Calculated properties

crystal; symmetry; theory; calculated VBM–CBM gap [eV]
triclinic Rb₂U₃O₈(IO₃)₄; P1̄, #2; r2SCAN meta-GGA; 2.36
triclinic Cu₃SeI; P1, #1; HSE06 hybrid DFT; 1.28